Simulation summary

| Crystal | Space group | Case | Method | Remark | Result |
|---|---|---|---|---|---|
| Al2BaBi2O7 | R32, No. 155 | - | AM05 | doubtful: it includes the strain energy of another functional's geometry | formation energy -2.18 eV/atom |
| CuRu3Ti4 | Fmmm, No. 69 | - | PBEsol | - | formation energy -0.55 eV/atom |
| BaSrY2F10 | C2/m | - | PET-MAD-S 1.6 (machine-learned potential) | doubtful: the cells may differ in a second way, such as a distortion that only some of them made, so their differences needn't come from the stated change | energy of mixing from SrYF5 and BaYF5 in the Immm structure -10.32 meV/atom |
| Cl4KTl | I41/a, No. 88 | (101) face, film 12.6 angstroms in thickness | WC | - | electron affinity 4.67 eV |
| GaIn5Sb6 | P2, No. 3 | neutral In vacancy (site 1 of 3), 24 atoms/cell | r²SCAN | - | mean outward shift of the defect site's first shell of neighbours -0.300 Å; largest shift of a host atom 0.356 Å |
| RhCoP | P4/nmm | (100) surface, 19.2 Å film | HSE06 | - | theoretical band gap 0.00 eV |
| CoO2Pd delafossite | - | Pt atom occupying a Pd lattice site, doped with 14.3% platinum | r²SCAN | - | density of states within about 0.4 eV of the Fermi level 0.172 states/eV per atom |
| ordered PtS1.5Se0.5 | Pm, No. 6 | neutral Pt vacancy (next to 5 S and 1 Se), 24 atoms/cell | HSE06+D3(BJ) | doubtful: the cell, or its vacuum, may be too small for this result | theoretical widest gap near the Fermi level 0.412 eV; theoretical gap between filled and empty levels 0.000 eV |